[r²SCAN ΔSCF on r²SCAN+rVV10 geometries] Cu2O(111) (clean surface), C atom (bonded to 3 H and Si; one of 3 alike) of intact adsorbed SiMe3Cl, coverage 0.81 per nm² (remark: its lab check passed, but had no case like this; another termination may be more stable; the surface is metastable, as it has a lower form; includes a rearrangement of the slab; at best metastable, as a reacted form is lower): C 1s core-level binding energy (CLBE, from the surface's pre-adsorption vacuum level, aligned to one measured peak) = 289.79 eV
[r2SCAN meta-GGA] GaN (space group P63mc), cleavage through a sheet of interstitial H in the (10-10) plane, wurtzite structure, 12.09 H per nm² or 2 per primitive cell of the plane, neutral cell, cut between atomic planes 1.84 Å apart, with Ga and N outermost on both sides (remark: not checked against measurements; the guests shear the closed cell, which makes the changes in the works too low; the guests' form in the crystal is probably only metastable): relaxed W_sep (total for the two surfaces) = -0.280 J/m^2
[B3LYP-D4/C-PCM] the intermediate in the aqueous cleavage of the Si-N bond of SiF3-NHBH2 (a cluster model of SiBN) by OH⁻, 3 further explicit waters, etchant at 1 mol/L, associative path; at this point: adduct: silicon–nitrogen separation along the bond to the leaving group = 1.762 Å, interatomic distance between Si and O in the new bond = 1.673 Å, entering group–reaction centre–leaving group bond angle = 122 deg
[HSE06 on r²SCAN geometries] amorphous oxide with a metal composition of In:Ga:Zn = 3:1:1, O atom (bonded to 2 In, 1 Ga and 1 Zn; 2.95 Å from the defect) at interstitial H (charge -1; as H on metal; nearest metals Zn at 1.6 Å, In at 2.0 Å, In at 2.7 Å, Ga at 3.1 Å and In at 3.4 Å) (remark: such values missed their lab check; a learned potential made the glass; usually not the lowest form at this charge): ¹⁷O C_Q = 1.73 MHz
[PBEsol on HSE06 geometries] wurtzite zinc oxide (space group P63mc), complex of Zn-site Ag and Zn-site Sn (Ag_Zn–Sn_Zn), charge +2, spin 1/2, about C1 symmetry: integrated spin density summed over all Ag sites = 0.31 electrons, integrated spin density summed over all O sites = 0.59 electrons, integrated spin density summed over all Sn sites = 0.00 electrons, integrated spin density summed over all Zn sites = 0.10 electrons
[HSE06-D3(BJ)//r²SCAN+rVV10 with a ωB97M-V cluster correction] non-crystalline SiO2 with free OH at an areal density of 1.4 nm⁻², etch step (*O)2SiF2 + HF(g) → (*O)SiF3 + *OH (HF breaking the Si-O back bond, with a neighbouring group of the surface as the proton's relay; once the site has reacted with 1 HF), at the Si that starts bonded to F at 1.58, F at 1.58, O at 1.59 and O at 1.60 Å, whose 1.60 Å bond breaks, 1.45 nm² cell (remark: r2SCAN+rVV10 missed its lab check on barriers; in some methods the barrier is that of a needless saddle; one patch of a glass that a learned potential made; one site of one small amorphous model; other bonds change too; the surface is metastable, as it has a lower form): forward barrier from the adsorbed state = 1.49 eV, ΔE‡_overall (maximum of E_j − E_i with state j after state i) = 1.49 eV
[HSE06 hybrid DFT] beta-gallium(III) oxide, Ga-site Pb (Pb_Ga), charge 0, spin 1/2, on the Ga site with 6 O at a mean 2.00 Å, about Cs symmetry, nucleus: O with 2 Ga at 1.81 Å and 1 Pb at 2.19 Å, 2.19 Å from the atom with the most spin (remark: this charge is never the stable one): integrated p spin density inside the atomic PAW sphere = 0.080 electrons
[optB88-vdW//rev-vdW-DF2] CO adsorbate on Rh(100) (remark: the same calculation in rev-vdW-DF2 missed its lab check on binding energies): harmonic ΔG_ads at 200 °C, 10 Pa = -0.91 eV, harmonic ΔG_ads at 300 °C, 10 Pa = -0.68 eV, harmonic ΔG_ads at 400 °C, 10 Pa = -0.45 eV